Simulation summary

crystal	symmetry	system	method	remark	result	measured
trigonal MoTiS₃Te	P3m1, no. 156	-	PBE+D3(BJ)	doubtful	density of states within about 0.4 eV of the Fermi level 0.473 states/eV per atom; spin polarisation near the Fermi level 12.69 %	-
hexagonal W₆MoN₇	P6̄m2, no. 187	-	r2SCAN+D3(BJ)-ATM	-	formation energy -0.24 eV per atom	-
W2S3Se	P-3m1	-	LDA	-	computed widest gap near the Fermi level 0.664 eV; computed gap between filled and empty levels 0.664 eV	-
rhombohedral RuPd₂Bi₃	R3̄c, no. 167	-	PBEsol	-	volume 21.5 Å³ per atom	-
fluorite-type CoSi₂	-	Au_Co center, sublattice concentration 1/8	PBE	doubtful: it includes the strain energy of another functional's geometry	substitution energy 1.96 eV	-
SiO₂	-	film with its surfaces parallel to the (010) planes, thickness ~9 Å, S replacing the outermost O atoms	PBE	-	computed smallest direct gap 1.022 eV	-
monoclinic HfVS₄	P2/m, no. 10	2D form, 2L	LDA	-	density of states within about 0.2 eV of the Fermi level 0.550 states/eV per atom; spin polarisation near the Fermi level 65.64 %; largest spin moment on one atom 0.856 μB	-
Sc2InGaO6	R3	-	SevenNet-l3i5 (machine-learned potential)	-	volume 11.8 Å³ per atom	-
orthorhombic In₃Ga₂P₄As	Imm2, no. 44	(010) slab, 8.1 Å thick layer	r2SCAN	-	electron affinity 4.01 eV	-
rock-salt TiN	Fm-3m	-	LDA	-	lattice constant a 4.176 Å; density 5.641 g/cm³; mean distance to the nearest neighbour 2.088 Å; shortest distance between two atoms 2.088 Å	a = 4.23 Å, density = 5.388 g/cm³ (cubic, Fm3m, theoretical (X-ray) density)
orthorhombic TiTaSi₄	F222, no. 22	-	r2SCAN	-	formation energy -0.49 eV per atom	-
Al2Ga2P2AsSb	Cm	(010) surface, 10.0 Å film	PBEsol	-	mean distance to the nearest neighbour 2.394 Å; distance between the film's outermost nuclei 9.062 Å; shortest distance between two atoms 2.318 Å	-
defect chalcopyrite CdGa₂Se₄	-	Ga_Cd⁰ center, 35-atom supercell at +3% (001) epitaxial strain	PBEsol	-	mean outward shift of the defect site's first shell of neighbours -0.093 Å; largest shift of a host atom 0.103 Å	-
monoclinic Al₇GaTe₃Se₃S₂	Pm, no. 6	-	PET-OMAD-S+D3(BJ) (machine-learned potential)	-	bulk modulus 34 GPa	-
monoclinic ScYO₃	C2/m, no. 12	(100) slab, 17.5 Å thick layer	RPBE	doubtful: it includes the strain energy of another functional's geometry	surface energy 0.71 J/m²	-
orthorhombic Ta₂NbGe₆	C222, no. 21	(001) slab, 20.4 Å thick layer	r2SCAN	-	density of states within about 0.2 eV of the Fermi level 0.538 states/eV per atom	-
Ga3Al2P3As2	Cm	-	r2SCAN	-	lattice constant a 12.99 Å; lattice constant b 3.922 Å; lattice constant c 9.600 Å; β of the conventional cell 119.5 °	-
orthorhombic Na₂MnCl₄	Pbam, no. 55	(010) slab, 18.1 Å thick layer	PBE+U	doubtful: it includes the strain energy of another functional's geometry	surface energy 0.22 J/m²	-
orthorhombic TaWSi₄	Cmmm, no. 65	-	PBEsol	-	lattice constant a 4.572 Å; lattice constant b 7.969 Å; lattice constant c 4.570 Å; density 9.516 g/cm³; mean distance to the nearest neighbour 2.642 Å; shortest distance between two atoms 2.642 Å	-
rhombohedral NiAu	R3̄m, no. 166	(101̄0) slab, 4.1 Å thick layer	PBE	-	work function 5.09 eV	-
B1 ScAs	-	Liᵢ⁰ center, cell size N_atoms = 32	r2SCAN	-	largest shift of a host atom 0.199 Å	-
rhombohedral BiSbSTe₂	R3m, no. 160	2D form, 1L	PBEsol+D3	doubtful: it includes the strain energy of another functional's geometry	formation energy -0.11 eV per atom	-
GeSc₂SeTe₃	-	V_Se⁰ center in a sheet, 28-atom cell, chemical potentials of the pure elements	MACE-MPA-0 (machine-learned potential)	-	formation energy 1.72 eV	-
orthorhombic W₂Co₂BAs	Pmn2₁, no. 31	(100) slab, 5.1 Å thick layer	PBEsol	-	work function 4.76 eV	-
RuCuAl4	R-3m	(11-20) surface, 8.1 Å film	vdW-DF2	doubtful: it includes the strain energy of another functional's geometry	surface energy 1.20 J/m²	-
monoclinic HfZrS₂Se₂	C2, no. 5	-	PBEsol	-	mean distance from Se to its 2 nearest neighbours 2.517 Å	-
trigonal InSc₂N₃	P3m1, no. 156	(112̄0) slab, 5.2 Å thick layer	PBE	doubtful: it includes the strain energy of another functional's geometry	surface energy 1.57 J/m²	-
monoclinic Y₂TaNbO₈	C2, no. 5	-	PBEsol	-	formation energy -3.33 eV per atom	-
rhombohedral BiSbSe₃	R3m, no. 160	2D form, 2L	r2SCAN+D3(BJ)	doubtful	ionization energy 5.46 eV	-
trigonal In₃P₂As	P3m1, no. 156	-	PBE	-	lattice constant a 4.269 Å; lattice constant c 10.46 Å	-
LT-TiPtGe	-	(110) slab, 12.5 Å thick layer	rSCAN	-	electron affinity 4.26 eV	-
ε-FeSi-type NiSi	-	Ir_Ni center, sublattice concentration 1/16	optB88-vdW	doubtful: the average over energy may be far from the value at the Fermi level itself, and can even change the other way	density of states within about 0.4 eV of the Fermi level 0.349 states/eV per atom	-